Simulation summary

orthorhombic bismuth sulfobromide in Pnma by DFT (r2SCAN) → density 6.16 g/cm³, energy above competing phases -29 meV/atom, cohesive energy 2.83 eV/atom [observed: density 6.83 g/cm³ (298 K, X-ray)]
monoclinic PSI3 in P21/m by r²SCAN+rVV10 → net magnetic moment 0.00 μB per atom
triclinic iron(II) phosphite in P-1 by r²SCAN+U (remark: the magnetic order is undecided) → net magnetic moment 0.00 μB per atom
orthorhombic NaMo2F6 in Cmme by r²SCAN+U → formation energy -2.45 eV per atom
cubic SmNi4In in F-43m by DFT (r2SCAN) → density 9.53 g/cm³, energy above competing phases 1 meV/atom, states at Fermi level 0.63 per eV per atom
tetragonal Ce3Fe2Al13 in P-4m2 by DFT (r2SCAN) → density 4.37 g/cm³, energy above competing phases 146 meV/atom, cohesive energy 4.02 eV/atom, states at Fermi level 0.53 per eV per atom
monoclinic SbB3O6 in Cc by DFT (PBE) → volume 24.8 Å³ per atom
rhombohedral KIrTe2 in R-3m by DFT (PBE) → formation energy -0.51 eV per atom